First-principles data

antiperovskite Ba3OSn, Si_Sn, substitution level 1/7 by r2SCAN meta-GGA -> theoretical ε(lowest unoccupied) − ε(highest occupied) 0.000 eV
Hg3SSe2 (Cc, monoclinic), Zn_Hg (site 3 of 3), substitution level 1/18 by HSE06 hybrid DFT -> theoretical ε(lowest unoccupied) − ε(highest occupied) 0.108 eV
Rb5AgO2Te (P4/mmm), neutral O vacancy, 36-atom cell by HSE06 hybrid DFT -> theoretical ε(lowest unoccupied) − ε(highest occupied) 1.172 eV
ordered Sn0.25Ge0.125Si0.625 (P3m1, trigonal) by HSE06 hybrid DFT -> theoretical ε(lowest unoccupied) − ε(highest occupied) 0.174 eV
LiZrNiIn (F-43m), neutral In-on-Ni antisite, 32-atom cell by HSE06 hybrid DFT -> theoretical ε(lowest unoccupied) − ε(highest occupied) 0.000 eV
AsGaIn5P5 (Pmm2, orthorhombic), V_P[0] (site 4 of 5), simulation box of 24 atoms by HSE06 hybrid DFT -> theoretical ε(lowest unoccupied) − ε(highest occupied) 0.000 eV
Cr3GaMn2S8 (R-3m, rhombohedral), Fe_Mn, substitution level 1/4 by HSE06 hybrid DFT -> theoretical ε(lowest unoccupied) − ε(highest occupied) 1.461 eV, total spin magnetic moment of the cell 1 μB, maximum site-projected spin moment 4.415 μB
Br6MgRbSb (P312, trigonal), Te_Br, x_Te = 16.7% by HSE06 hybrid DFT -> theoretical ε(lowest unoccupied) − ε(highest occupied) 0.000 eV
chalcopyrite cadmium tin diarsenide (I-42d, tetragonal), Zr_Sn, substitution level 1/8 by vdW-DF -> theoretical ε(lowest unoccupied) − ε(highest occupied) 0.086 eV
Al7AsP6 (R3m, rhombohedral), As_Al[0] (site 4 of 7), simulation box of 56 atoms by PBEsol0 -> theoretical ε(lowest unoccupied) − ε(highest occupied) 0.972 eV, total spin magnetic moment of the cell 0.000 μB, maximum site-projected spin moment 0.000 μB
Al3Ga2N2P3 (P1, triclinic), Ge_Al (site 2 of 3), substitution level 1/9 by PBEsol+D3(BJ) -> theoretical ε(lowest unoccupied) − ε(highest occupied) 0.000 eV
BaFeO8S2 (P-3, trigonal), V_O[0] (3-fold site), simulation box of 36 atoms by revPBE0 -> theoretical ε(lowest unoccupied) − ε(highest occupied) 4.698 eV, total spin magnetic moment of the cell 12 μB, maximum site-projected spin moment 3.578 μB